Simulation summary

According to HSE, RhMnCa₂O₆ [P2₁/m] has a calculated energy gap of 1.05 eV. According to r2SCAN+rVV10, Na3Sm2SbTe6 [C2/m] has an energy separation ΔE to the next valence band of 0.08 eV. At the r²SCAN level, Cu₉Mg₂La [P6₃/mmc] shows a plasma frequency of 3.77 eV, a vF,rms of 4.48 ×10⁵ m/s, a ρ·λ of 16.9 ×10⁻¹⁶ Ω m², a smallest principal plasma frequency of 3.20 eV, a largest principal plasma frequency of 4.71 eV and a resistivity × MFP along the best axis of 11.2 ×10⁻¹⁶ Ω m². At the HSE level, RuZnRbCl₆ [P312] shows a calculated energy gap of 2.05 eV. According to r²SCAN, Al₂Ga₆Sc [P2₁/c] has a Sc 3d partial density of states at the Fermi level per eV per Sc atom of 0.61, a Ga 4s partial density of states at the Fermi level per eV per Ga atom of 0.057, a Ga 4p partial density of states at the Fermi level per eV per Ga atom of 0.22 and an Al 3p partial density of states at the Fermi level per eV per Al atom of 0.18. At the r²SCAN level, TaNbP₃O₁₂ [R3c] shows an energy above hull (E_hull) of 0.0 meV atom⁻¹, an E_coh per atom of 6.09 eV atom⁻¹, a ρ_calc of 3.79 g cm⁻³ and a SOC-corrected formation energy of -2.638 eV atom⁻¹. At the r²SCAN level, Sn₂Ga₃RhSc₃ [P6̄2m] shows a number of electrons in occupied 4p states per Ga atom of 2.3, a centre of gravity of the occupied Ga 4p states with respect to the Fermi energy of -3.89 eV, a number of electrons in occupied 5s states per Sn atom of 1.3, a centre of gravity of the occupied Sn 5s states with respect to the Fermi energy of -8.34 eV, a number of electrons in occupied 5p states per Sn atom of 3.1 and a centre of gravity of the occupied Sn 5p states with respect to the Fermi energy of -3.27 eV. According to r²SCAN, RuRhIn2 [Fm-3m] has a wavelength at the reflectance minimum of 490 nm and a reflectance R(λ_dip) of 40 %.